DFT results

DFT (r2SCAN) gives Sr2BiTaO6 (space group Pmm2) (at 2 GPa) (remark: doubtful) an electron effective mass of 2.66 m₀. DFT (LDA) gives ZrHfO4 (space group P4/mmm) (on the lattice of ZrTiO4) an electron effective mass of 0.73 m₀.